Computed values

La2Si2O7 (amorphous), one triplet O2 molecule, at one cell's bottleneck, in a ring of 3 La, 2 Si and 5 O atoms, centred 1.63 Å from the nearest atom of the undisturbed glass, closest contact O to O 2.34 Å, at the transition state / r²SCAN+rVV10 (remark: a learned potential made the glass; bonds of the glass change; the search can miss sites where the gas takes an electron or reacts; one of the path's saddles is unconfirmed, so the barrier may be too low; a lower path may be missing) / net Bader charge on the molecule: -0.23 e / proportion of the isolated molecule's spin that remains localised on it: 0.89 / bond length r of the molecule: 1.246 Å / largest shift in position of a host atom: 1.40 Å / strain energy stored in the glass: 1.50 eV
amorphous SnO2, one H2 molecule, at one cell's bottleneck, in a ring of 4 Sn and 4 O atoms, centred 1.6 Å from the nearest atom of the undisturbed glass, closest contact H to O 1.79 Å, at the transition state / r²SCAN+rVV10 (remark: a learned potential made the glass; for the intact gas, which may also react with the glass) / net Bader charge on the molecule: 0.04 e / bond length r of the molecule: 0.749 Å / largest shift in position of a host atom: 0.43 Å / strain energy stored in the glass: 0.90 eV
amorphous GeO2, one triplet O2 molecule, at one cell's bottleneck, in a ring of 7 Ge and 7 O atoms, centred 2.33 Å from the nearest atom of the undisturbed glass, closest contact O to O 2.65 Å, at the transition state / r²SCAN+rVV10 (remark: a learned potential made the glass; the search can miss sites where the gas takes an electron or reacts) / net Bader charge on the molecule: -0.03 e / proportion of the isolated molecule's spin that remains localised on it: 0.99 / bond length r of the molecule: 1.225 Å / largest shift in position of a host atom: 0.46 Å / strain energy stored in the glass: 0.19 eV
ZnSnO3 (amorphous), one H2 molecule, transition state with closest guest–host pair H···O at 1.85 Å, in one cell's bottleneck centred 1.52 Å from the nearest atom of the glass without the guest / r²SCAN+rVV10 (remark: a learned potential made the glass; bonds of the glass change; for the intact gas, which may also react with the glass; one of the path's saddles is unconfirmed, so the barrier may be too low; a lower path may be missing) / net Bader charge on the molecule: -0.02 e / bond length r of the molecule: 0.751 Å / largest shift in position of a host atom: 1.47 Å / strain energy stored in the glass: 0.72 eV / strain energy still stored in the matrix after removal of the gas species: 0.22 eV
WO3 (amorphous), one N2 molecule, most favorable site in one cell, center to nearest glass atom 2.98 Å before insertion, shortest contact after insertion 2.84 Å for N–O, no thermal motion / r²SCAN+rVV10 (remark: a learned potential made the glass; its cells are open ones, with large voids) / net Bader charge on the molecule: 0.00 e / bond length r of the molecule: 1.111 Å / largest shift in position of a host atom: 0.17 Å / strain energy stored in the glass: 0.04 eV